Computed values

triclinic Ba1 Ca2 Cu1 F8 [No. 2] | DFT-r2SCAN | net magnetic moment 0.0 μB per atom
monoclinic Br8 Ce1 Pu2 [No. 8] | DFT-HSE06 | calculated band gap 0.1 eV
monoclinic Ga1 Ge1 Ni2 [No. 4] | DFT-r2SCAN | permittivity at 633 nm (ε1) -0.37 | permittivity at 633 nm (ε2) 25
Ca2Zn6In [P-3m1] | DFT-r2SCAN | states at the Fermi level 0.32 per eV per atom
monoclinic K4 O7 Ta2 [No. 12] | DFT-r2SCAN | energy above hull 90 meV/atom | cohesive energy 5.56 eV/atom | density 4.12 g/cm³ | formation energy with spin-orbit coupling -2.548 eV/atom
rhombohedral Fe7 Pt6 [No. 166] | DFT-r2SCAN | nearest neighbours (Fe–Fe) 2.40 Å | nearest neighbours (Pt–Pt) 2.54 Å | nearest neighbours (Fe–Pt) 2.64 Å
cubic Ag1 Au1 Mg1 Pd1 [No. 216] | DFT-r2SCAN | reflectance (450 nm) 50 % | reflectance (550 nm) 62 % | reflectance (633 nm) 69 % | reflectance (650 nm) 72 %
Cs2RbGdF6 [Fm-3m] | DFT-r2SCAN | magnetisation 0.35 T
pyrite-type osmium dioxide | DFT-HSE06 | calculated band gap with spin-orbit coupling 0.31 eV | calculated least direct gap with spin-orbit coupling 0.37 eV
orthorhombic As1 Co3 [No. 63] | DFT-r2SCAN | magnetisation 1.13 T | spin polarisation at Fermi level -27 %
EuPaP2 [R-3m] | DFT-r2SCAN | mean Bader charge (Eu) 1.40 e | mean Bader charge (Pa) 1.91 e | mean Bader charge (P) -1.65 e
monoclinic Ba1 F8 La2 [No. 12] | DFT-r2SCAN | energy above hull 95 meV/atom | cohesive energy 5.87 eV/atom | density 5.25 g/cm³